Simulation summary

compound	space group	case	method	remark	ε(0)	experimental value
Cs₂SI₄Br₂	I4/mmm, no. 139	-	PBEsol	doubtful	12	-
Rb₂ZrCl₂Br₄	C2/m, no. 12	at the lattice parameters of Rb₂TiCl₂Br₄	PBEsol	-	9	-
BaSr₂Pb₃SeS₅	Cm, no. 8	-	PBEsol	-	29	-
Cu₃PS₄ (copper thiophosphate)	Pmn2₁, no. 31	-	r2SCAN	-	10	-
Na₂GeMoN₄	I4̄, no. 82	-0.8% [001] uniaxial strain	r2SCAN	-	13	-
KInC₂O₆	R3̄, no. 148	+1.6% (0001) biaxial strain	r2SCAN	-	7	-
MgCdPbZnSe₄	I4̄, no. 82	+1% [110] uniaxial strain	PBEsol	-	11	-
CaZrF6	C2/m	on the lattice of CaTiF6	PBEsol	-	6	-
RbK₂H₂F	I4/mmm, no. 139	+0.75% (001) biaxial strain	r2SCAN	-	7	-
SrBeSbH	P3m1, no. 156	-	AM05	-	14	-
RbLiGeF₆	P312, no. 149	-	r2SCAN	-	5	-
SrCa₂O₃	P3̄m1, no. 164	at a pressure of 12 GPa	r2SCAN	-	12	-
Mg₃Zn₃S₂Te₃Se	Cm, no. 8	+1% [010] uniaxial strain	r2SCAN	-	9	-
zinc-blende beryllium selenide	-	-	LDA	-	8	-
ordered FrRb₀.₅K₁.₅H₃	Cm, no. 8	-	PBEsol	-	10	-
CsRbLi2S2	P4mm	-	PBEsol	-	9	-
CaMg₂P₂O₈	P3̄, no. 147	-	r2SCAN	-	7	-
Sr₂CaSbBr₃	P4/mmm, no. 123	-	r2SCAN	-	15	-
BaZnOPo	P6₃mc, no. 186	-	r2SCAN	doubtful: two programs disagree under PBEsol	13	-
Zn₆ZrO₈	Fm3̄m, no. 225	-	PBEsol	doubtful	28	-
SrAgSCl	P4/nmm	-1.2% uniaxial strain along [001]	PBEsol	doubtful	26	-
RbCa2Cl5	Immm	at 4.5 GPa	r2SCAN	-	6	-
Ag₂GeO₃ (silver metagermanate)	Cc, no. 9	-	PBEsol	doubtful	12	-
cubic diamond (carbon)	-	-2.4% [111] uniaxial strain	r²SCAN+D4	-	6	unstrained C (diamond, Fd-3m): static permittivity = 5.7 (dc)